DFT results

Q: What does PBEsol ΔSCF on r²SCAN+rVV10 geometries give for an O atom (in a molecule with no bond to the surface; bonded to H and C; accepting an H bond from N, donating an H bond to N) of intact adsorbed acetic acid on Si3N4 (amorphous, 4.3 NH2 + 4.3 NH per nm²) (coverage = 0.86/nm2) (remark: its lab check passed, but had no case like this; one small patch, and a learned potential made the glass; the surface is metastable, as it has a lower form)?
A: The BE(O 1s) relative to E_vac of the surface prior to adsorption (single-line experimental calibration) is 536.89 eV.

Q: What does PBEsol ΔSCF on r²SCAN+rVV10 geometries give for a surface O atom (bonded to 5 Al; 2.2 Å below the adsorbate-free surface's top heavy atom; one of 2 alike) beside reacted SiCl2 (split into Si (on O) and 2 × Cl (on Al)) on bare (0001) surface of α-Al2O3 (coverage = 0.73/nm2) (remark: its lab check passed, but had no case like this; other products may be lower)?
A: The BE(O 1s) relative to E_vac of the surface prior to adsorption (single-line experimental calibration) is 535.83 eV and the O 1s relative binding energy (substrate line set to zero) is 0.37 eV.